DFT results

r2SCAN predicts that HfRuAl5 [P4/mmm] (remark: metallic, and in good metals electrons carry most of the heat) has a ratio of bulk to shear moduli (K/G) of 1.64, a longitudinal acoustic velocity of 6.20 km/s, a transverse sound velocity of 3.60 km/s, an average sound velocity of 3.99 km/s, a θ_Debye of 465 K and a lower limit of lattice thermal conductivity of 1.1 W/m·K.
r2SCAN predicts that AlPd14Zn [#123] has a ρλ figure of merit along the worst transport axis of 10.8 ×10⁻¹⁶ Ω m².
r2SCAN gives AlAu6Mn [#139] a modulus of rigidity of 20.1 GPa, a modulus of elasticity of 57.6 GPa, a negative ratio of transverse to axial strain of 0.43, a mass density of 15.6 g/cm^3, a bulk modulus B of 142 GPa and a universal anisotropy index A^U of 22.
r2SCAN+U shifted to the HSE06 gap predicts that Cr3Li2O8W [#9] has a refractive index extrapolated to infinite wavelength of 2.29, an electronic dielectric constant of 5.22, an optical constant n at 589 nm of 2.41, a long-wavelength birefringence of 0.037, an optical anisotropy Δn (589 nm) of 0.047 and a direct absorption edge (α = 1 μm⁻¹) of 1.72 eV.
r2SCAN predicts that potassium strontium hexanitrocuprate(II) [#69] has a second-order elastic constant C44 of 7.8 GPa, a second-order elastic constant C55 of 7.1 GPa and a second-order elastic constant C66 of 11.7 GPa.
r2SCAN gives AlAsO6Zn2 [#15] an Al quadrupolar coupling constant C_Q (absolute value) of 6.61 MHz, a highest ν_NQR(Al) of 1.98 MHz, a principal component of the electric field gradient at the arsenic site of 3.73 ×10²¹ V/m², an As quadrupolar asymmetry parameter η_Q of 0.97, an As quadrupolar coupling constant C_Q (absolute value) of 28.0 MHz and a highest ν_NQR(As) of 16.0 MHz.
r2SCAN predicts that AgCoNNi2 [#123] has a formation energy from the elements of 0.0 eV atom⁻¹.
r2SCAN predicts that Ag2IrLa4Pt [#10] has a second-order elastic constant C11 of 84.9 GPa, a second-order elastic constant C12 of 38.9 GPa, a second-order elastic constant C13 of 41.9 GPa, a second-order elastic constant C22 of 84.5 GPa, a second-order elastic constant C23 of 42.4 GPa and a second-order elastic constant C33 of 62.5 GPa.